{"formula": "Cd4ZnSe5", "sg": "I-4m2", "case": "+0.8% uniaxial strain along [001]", "xc": "mBJ", "me* [m_e]": 0.17}
{"formula": "gallium monosulfide (GaS)", "sg": "R-3m", "case": "-1.2% biaxial strain in the (0001) plane", "xc": "PBE+D3(BJ)", "me* [m_e]": 0.50}
{"formula": "YScGa2O6", "sg": "P21/c", "xc": "DFT-LDA", "me* [m_e]": 0.38}
{"formula": "beta-Ge3N4", "sg": "P63/m", "xc": "GLLB-SC", "me* [m_e]": 0.25}
{"formula": "ZrPI", "case": "sheet", "xc": "DFT-LDA", "me* [m_e]": 0.54}
{"formula": "MgPb2S2Se", "sg": "Imm2", "xc": "DFT (PBE)", "me* [m_e]": 0.23}
{"formula": "zirconium orthosilicate (ZrSiO4)", "sg": "Pmc2_1", "xc": "DFT (PBE)", "remark": "doubtful", "me* [m_e]": 1.52}
{"formula": "B2NP", "sg": "P-6m2", "case": "at 1 GPa", "xc": "GFN1-xTB (tight binding)", "me* [m_e]": 1.04}
{"formula": "wurtzite AlN", "sg": "P63mc", "case": "-0.5% uniaxial strain along [0001]", "xc": "r2SCAN meta-GGA", "me* [m_e]": 0.31}
{"formula": "SnSiC2", "sg": "P3m1", "xc": "DFT (PBE)", "me* [m_e]": 0.34}
{"formula": "MgCdZnO3", "sg": "Cm", "case": "+1% biaxial strain in the (001) plane", "xc": "DFT (PBEsol)", "me* [m_e]": 0.17}
{"formula": "BST 50/50 (BaSrTi2O6)", "sg": "Amm2", "case": "+0.5% biaxial strain in the (010) plane", "xc": "rev-vdW-DF2", "me* [m_e]": 0.64}
{"formula": "Ta3NbO10", "sg": "Pm", "case": "-3.6% biaxial strain in the (001) plane, other dimensions held", "xc": "DFT (PBE)", "me* [m_e]": 0.69}
{"formula": "Ga4TeSeS2", "sg": "P3m1", "xc": "DFT-LDA", "me* [m_e]": 0.11}
{"formula": "Mg2ZnO3", "sg": "P-3m1", "case": "+2% biaxial strain in the (0001) plane", "xc": "revPBE+U+D4", "me* [m_e]": 0.35}
{"formula": "Hf2ZrS6", "sg": "P-3m1", "xc": "DFT (PBE)", "me* [m_e]": 0.59}
{"formula": "soda ash (Na2CO3)", "sg": "C2/m", "case": "+3.6% biaxial strain in the (100) plane, other dimensions held", "xc": "DFT (PBE)", "me* [m_e]": 0.61}
{"formula": "RbScH4", "sg": "I-4m2", "xc": "DFT (PBEsol)", "me* [m_e]": 0.78}
{"formula": "MgZn7O8", "sg": "Pm", "case": "+1.6% uniaxial strain along [010], other dimensions held", "xc": "DFT (PBE)", "me* [m_e]": 0.17}
{"formula": "PbCdSe2", "sg": "P3m1", "xc": "DFT (PBE)", "remark": "doubtful", "me* [m_e]": 0.37}
{"formula": "HfGeO4", "sg": "Cmmm", "xc": "DFT (PBEsol)", "me* [m_e]": 0.33}
{"formula": "rutile TiO2", "sg": "P42/mnm", "case": "-3% biaxial strain in the (001) plane", "xc": "DFT (PBE)", "remark": "doubtful", "me* [m_e]": 0.88, "measured": "unstrained TiO2 (anatase, I41/amd): electron mass 1 m_e (smallest effective mass, slightly oxygen-deficient)"}
{"formula": "HgMg3S2Se2", "sg": "Cmm2", "xc": "LDA (VWN)", "me* [m_e]": 0.16}
{"formula": "CuSbF2Br2", "sg": "Pmn2_1", "xc": "PBE+D3(BJ)", "me* [m_e]": 0.66}
{"formula": "α-trizinc diphosphide", "case": "-0.8% biaxial strain in the (001) plane", "xc": "DFT (PBE)", "me* [m_e]": 0.15}
{"formula": "In2Ga6Te3Se5", "sg": "P3m1", "case": "at 0.5 GPa", "xc": "vdW-DF-cx", "remark": "doubtful: the gap is so narrow that the bands may be inverted", "me* [m_e]": 0.06}
{"formula": "LaBiAl2O6", "sg": "R32", "xc": "PBE+D4", "me* [m_e]": 0.32}
{"formula": "Ge3SiO8", "sg": "P2", "case": "+0.5% biaxial strain in the (001) plane", "xc": "r2SCAN meta-GGA", "me* [m_e]": 0.29}
{"formula": "K2TaSbO6", "sg": "P4/mmm", "xc": "r2SCAN meta-GGA", "me* [m_e]": 0.25}
{"formula": "Mg3Hf2O7", "sg": "Cmc2_1", "case": "+3% biaxial strain in the (001) plane", "xc": "LAK", "me* [m_e]": 0.43}
{"formula": "Mg2Zn2S3Se", "sg": "P3m1", "case": "+2.4% biaxial strain in the (10-10) plane", "xc": "BLYP+D3", "me* [m_e]": 0.19}
{"formula": "VReS4", "case": "2D sheet", "xc": "BLYP", "me* [m_e]": 0.55}